First-principles data

| crystal | symmetry | case | theory | remark | result |
|---|---|---|---|---|---|
| 4H-SiC | #186 | pair made of substitutional B on the Si site and substitutional Al on the Si site (B$_{\mathrm{Si}}$–Al$_{\mathrm{Si}}$), 4H polytype, charge -1, spin 1/2, on the hexagonal site of Si and the quasi-cubic site of Si, about Cs symmetry, nucleus: Si with 4 C at 1.85 to 1.90 Å, 1.86 Å from the atom with the most spin, mean of 2 alike | PBEsol on HSE06 geometries | - | site spin magnetisation (Voronoi-cell integration) 0.010 electrons |
| Si | - | pair made of substitutional S and substitutional In (S$_{\mathrm{Si}}$–In$_{\mathrm{Si}}$), charge 0, spin 1/2, about C3v symmetry, nucleus: S with 3 Si at 2.38 to 2.39 Å and 1 In at 2.69 Å, part of the defect, 2.38 Å from the atom with the most spin | DD-PBE0 on HSE06 geometries | probably depends on the cell's size | ³³S nuclear quadrupole coupling constant 15.6 MHz; site spin magnetisation (Voronoi-cell integration) 0.045 electrons |
| α-Al$_2$O$_3$ | #167 | pair made of a vacancy on the Al sublattice and substitutional Hf on the Al site (V$_{\mathrm{Al}}$–Hf$_{\mathrm{Al}}$), charge -1, spin 1/2, about C1 symmetry, nucleus: Hf with 6 O at 1.89 to 2.23 Å, part of the defect, 7.06 Å from the atom with the most spin | r²SCAN on HSE06 geometries | the isotropic part lacks core polarization | A$_{iso}$(¹⁷⁷Hf) -0.16 MHz; axial part (A∥ − A$_{iso}$)/2 of the ¹⁷⁷Hf hyperfine tensor 0.07 MHz |
| oxidative addition Rh(CH$_2$CHCH$_2$)(CO)$_2$(g) + CH$_4$(g) → RhH(CH$_2$CHCH$_2$)(CH$_3$)(CO)$_2$(g) | - | - | CCSD(T)//ωB97X-D3(BJ) | the same calculation in ωB97M-V missed its lab check on transition metals' reaction enthalpies; a species has a lower, rearranged form | heat of reaction ΔH at 298 K 107.8 kJ mol⁻¹ |
| isolated Ir_ad on Ag(111) (biaxial tension, ε = 3%) | - | - | transition-state theory on RPBE with r²SCAN+rVV10's prefactor | not checked against measurements; the search for paths was incomplete; a saddle lies slightly off the traced path; functionals disagree on its spin | Γ$_{hop}$ per path in the easiest direction at 25 °C 8e+10 s⁻¹ |
| AlN | - | pair made of a H interstitial and substitutional Mg on the Al site (H$_{\mathrm{i}}$–Mg$_{\mathrm{Al}}$), charge +1, spin 1/2, about Cs symmetry, nucleus: H with 1 N at 1.03 Å, part of the defect, 4.31 Å from the atom with the most spin | r²SCAN on HSE06 geometries | - | ¹H isotropic hyperfine coupling constant -0.65 MHz; axial component b of the ¹H hyperfine tensor (with A∥ = a + 2b) 0.71 MHz; site spin magnetisation (Voronoi-cell integration) 0.000 electrons |
| amorphous ternary oxide containing gallium and zinc in a mole ratio of 5 to 1 | - | O atom (bonded to 3 Ga; 3.70 Å from the defect) at an O vacancy holding two H (charge 0; as two H on metals; the missing O was bonded to 2 Ga and 1 Zn; nearest metals Ga at 1.7 Å, Ga at 1.9 Å, Zn at 2.0 Å, Ga at 3.0 Å and Ga at 3.2 Å) | r2SCAN | such values missed their lab check; a learned potential made the glass | nuclear quadrupole coupling constant C_Q of ¹⁷O 5.73 MHz; quadrupole asymmetry parameter η 0.49 |
| initially bare monoclinic HfO2(-111), then modified (added HBr: 0.8 per nm²) | - | recoil ejection of HfBr from the surface, kick along the outward normal to the group HfBr as a whole with ligands that it shared with its neighbours, which has 6 Hf-O and 2 Br-Hf bonds to the surface and whose Hf lies 2.03 Å below the highest atom, 1.31 nm² cell at 0 K | r²SCAN molecular dynamics | not checked against measurements | estimated asymptotic outward kinetic energy of HfBrO$_2$ for an initial recoil energy of 33.62 eV 11.42 eV |
| clean Cu(111) surface | - | one impact of a neutral 25 eV Kr atom, impacting along the normal, in-plane distances 0.71 Å and 1.90 Å from two uppermost Cu atoms, at 0 K, when the force on the projectile peaks | r²SCAN molecular dynamics | one trajectory, not a mean | net force on the projectile 38.2 eV/Å; internuclear distance between the projectile and the closest Cu atom 1.61 angstrom; projectile depth below the topmost host atom (negative if above) -1.22 angstrom; projectile kinetic energy E$_k$ 9.23 eV |
| GaP | - | Ga self-interstitial (Ga$_{\mathrm{i}}$), total spin moment of 1 μB in the 0 charge state and 0 μB in the -1 charge state | r2SCAN | one charge is never the lowest (negative U); such values missed their lab check | ΔE$_{rel}$ at q = 0, initial geometry q = -1 0.19 eV; electron–phonon coupling strength (Huang–Rhys factor) in charge state 0, from the geometry of charge state -1 14; effective phonon frequency ħΩ for charge state 0 in the 0/-1 configuration coordinate diagram 12 meV; ΔE$_{rel}$ at q = -1, initial geometry q = 0 0.29 eV; electron–phonon coupling strength (Huang–Rhys factor) in charge state -1, from the geometry of charge state 0 18; effective phonon frequency ħΩ for charge state -1 in the 0/-1 configuration coordinate diagram 16 meV |
| amorphous ternary oxide containing indium and gallium in a mole ratio of 2 to 1 | - | O atom (neighbours Ga at 1.97 Å (which has 5 O), Ga at 1.99 Å (4 O), In at 2.20 Å (5 O), In at 2.48 Å (5 O), In at 2.55 Å (6 O); 2.31 Å from the defect) at an O vacancy with one H 2.7 Å away (charge 0; as H on metal; the missing O was bonded to 2 In and 2 Ga; the metals nearest to the vacant site are In at 1.9 Å, Ga at 2.1 Å, In at 2.2 Å, Ga at 2.5 Å and Ga at 3.6 Å) | r2SCAN | not checked against measurements; a learned potential made the glass; this form is never the stable one in HSE06 | Fermi contact coupling A$_{iso}$ of ¹⁷O -52.8 MHz; principal ¹⁷O hyperfine coupling constant of smallest magnitude -36.1 MHz; principal ¹⁷O HFCC (middle in magnitude) -36.7 MHz; principal value of A(¹⁷O) with the largest magnitude -85.7 MHz |
| reaction Al(CH3CH(CH2)CH3)3(g) + 1/2 [Cu(iPr-amd)]2(g) → CuAl(s) + HiPr-amd(g) + 3 CH3C(CH2)CH3(g) + H2(g) | - | HiPr-amd: N,N'-diisopropylacetamidine, iPr-amd: N,N'-diisopropylacetamidinate | ωB97M(2) with measured sublimation enthalpies and rev-vdW-DF2's formation energy of the solid | the same calculation in ωB97M-V missed its lab check | ΔH$_{rxn}$(298 K) 1.40 eV |
| GaAs | - | pair made of a Ga-on-As antisite defect and substitutional C on the As site (Ga$_{\mathrm{As}}$–C$_{\mathrm{As}}$), charge 0, spin 1/2, about Cs symmetry, nucleus: C with 4 Ga at 1.98 to 2.07 Å, part of the defect, 4.34 Å from the atom with the most spin | r²SCAN on HSE06 geometries | probably depends on the cell's size | site spin magnetisation (Voronoi-cell integration) -0.002 electrons |
| amorphous Hf$_2$Si$_2$O$_5$N$_2$ network | - | reaction Hf-O + NH3 → Hf-NH2 + H-O of one molecule with one Hf-O bond, single representative site, Hf-O length 2.33 Å, attacked Hf coordination 5 O + 2 N, leaving O coordination 1 Si + 2 Hf, angles at O of 87 and 108 deg to the bond | transition-state theory on r²SCAN+rVV10 | not checked against measurements; a learned potential made the glass; other bonds change too; the search is unsure in glasses with a metal; includes the molecule's move from another atom, where it may react more easily; the attacked bond doesn't fully break; no tunnelling or back reaction | intrinsic rate constant at 400 °C with the molecule in place at the bond (log10 of the value in s⁻¹) 3.3; intrinsic rate constant at 900 °C with the molecule in place at the bond (log10 of the value in s⁻¹) 7.6 |
| amorphous In-Ga oxide (In:Ga = 3:1) | - | O atom (bonded to 3 In and 1 Ga at 2.07 to 2.21 Å), defect-free, quenched sample 7 | HSE06 on r²SCAN geometries | such values missed their lab check; a learned potential made the glass | nuclear quadrupole coupling constant C_Q of ¹⁷O 2.33 MHz |
| bilayer of HfSSe (S-Hf-Se from the bottom) on HfSSe (Se-Hf-S from the bottom) in AcB CaB stacking | - | stacking listed bottom to top, anions in uppercase | LDA | not checked against measurements | vacuum-aligned VBM (upper-side vacuum) -5.815 eV; E$_{CBM}$ w.r.t. the vacuum above the top surface -5.390 eV |
| short-circuited metal-insulator-metal stack (metal: Mo(110), insulator: wurtzite Al$_{0.67}$Sc$_{0.33}$N(0001)) | - | 8 cation planes thick, ordered alloy with zigzag chains of the rarer cation, bcc Mo strained to fit the film, abrupt single-domain model, with Sc in place of all the outermost cations at its top interface, polarized toward the top interface | LDA on r²SCAN+rVV10 geometries | the same calculation in HSE06 missed its lab check | φ$_{Bn}$ at the interface where P points from the electrode into the film 0.74 eV; electron barrier Φ$_e$ at the interface with positive bound polarization charge 1.86 eV; Schottky barrier for holes Φ$_{Bp}$ (P away from the contact) 2.11 eV; hole Schottky barrier height with polarization pointing toward the interface 0.99 eV |
| SiI$_3$CH$_3$* → CH$_3$* + SiI$_3$* on the Si-terminated HfSi(210) surface (b < c < a) | - | - | harmonic transition-state theory on r²SCAN+rVV10//rev-vdW-DF2 | the same calculation in rev-vdW-DF2 missed its lab check on barriers; it probably has a faster way to split; only an estimate, as no saddle converged | log10 of the reactive sticking probability at 300 °C 0.0 |
| Ge$_3$N$_4$ | #176 | β-Si$_3$N$_4$-type phase, (01$\bar{1}$0)[0001] slip system, shear with all other strains free to relax | r2SCAN | - | length of the most stretched Ge–N bond at 0% shear strain 1.836 angstrom; length of the most stretched Ge–N bond at 1.4% shear strain 1.836 angstrom; length of the most stretched Ge–N bond at 3.5% shear strain 1.837 angstrom; length of the most stretched Ge–N bond at 7% shear strain 1.841 angstrom; length of the most stretched Ge–N bond at 10.5% shear strain 1.847 angstrom; length of the most stretched Ge–N bond at 14% shear strain 1.857 angstrom |
| the aqueous equilibrium [Ge(H2O)4]²⁺ + HPO4²⁻ ⇌ [Ge(H2PO4)(OH)(H2O)] + 2 H2O | - | ligand, in any protonation state: phosphate | ωB97M-V/SMD//B3LYP-D4 with 12 explicit outer waters | this method missed its lab check; the method's mean absolute error on like measurements is 2.5 log units | log10 of the complex formation constant at 25 °C 9.5; standard Gibbs free energy of reaction at 25 °C -54.2 kJ mol⁻¹ |
| solid Cu(C10H12NO)2 (C10H12NO has SMILES CC(C)N=c1cccccc1[O-]) | - | P41212 molecular crystal, primitive cell of 4 formula units | rev-vdW-DF2 | this method missed its lab check on differences between like compounds; this functional's sublimation energies depend on the pseudopotentials | vibrationless sublimation energy Δ$_{sub}$E at 0 K 152.2 kJ mol⁻¹; enthalpy of sublimation at 298 K 148.0 kJ mol⁻¹; cohesive energy of the crystal relative to unrelaxed molecules 158.8 kJ mol⁻¹; energy change upon gas-phase geometry optimization of a molecule extracted from the crystal -6.6 kJ mol⁻¹ |
| C-type Y$_2$O$_3$ | - | pair made of substitutional F on the O site and substitutional Al on the Y site (F$_{\mathrm{O}}$–Al$_{\mathrm{Y}}$), lowest-energy structure taken separately for each charge | HSE06 | not checked against measurements | (+/0) defect level above the top of the valence band 5.01 eV; pressure derivative of the (+1/0) level position above the valence-band maximum 17 meV/GPa; linear pressure coefficient of E$_{CBM}$ − ε(+1/0) 12 meV/GPa |
| GaN | - | pair made of substitutional Mn on the Ga site and substitutional Li on the Ga site (Mn$_{\mathrm{Ga}}$–Li$_{\mathrm{Ga}}$), charge -2, spin 2, about Cs symmetry, nucleus: Ga with 4 N at 1.93 to 1.96 Å, 3.23 Å from the atom with the most spin, mean of 2 alike | PBEsol on HSE06 geometries | - | ⁶⁹Ga quadrupolar coupling constant C$_Q$ -6.41 MHz; site spin magnetisation (Voronoi-cell integration) 0.011 electrons |
| InAl$_3$P$_4$ | #215 | Pt interstitial (Pt$_{\mathrm{i}}$), atomically ordered alloy | r²SCAN with HSE06 band edges | a lower state may be missing; a charge may not be stable | highest stable charge state 2 e |